First-principles data

formula  symmetry  case  method  result
AgTi<sub>2</sub>  I4/mmm  uniaxial [100] strain of +2%, laterally clamped  r2SCAN meta-GGA  lowest Γ-point phonon frequency excluding acoustic modes (imaginary reported as negative) 125.8 1/cm
CdMg2STe2  C222  -  HSE06 hybrid DFT  lowest Γ-point phonon frequency excluding acoustic modes (imaginary reported as negative) 28.04 1/cm
Cs2PbZnF6  Fm-3m  on the lattice of Rb2PbZnF6  DFT (PBEsol)  lowest Γ-point phonon frequency excluding acoustic modes (imaginary reported as negative) 68.93 1/cm; average ε<sub>∞</sub> 2.983; zero-frequency electronic refractive index (directional average) 1.727; Δn (n<sub>e</sub> − n<sub>o</sub>) 0.000
AlAsIn<sub>3</sub>N<sub>3</sub>  P3m1  -  DFT (PBEsol)  lowest Γ-point phonon frequency excluding acoustic modes (imaginary reported as negative) 49.67 1/cm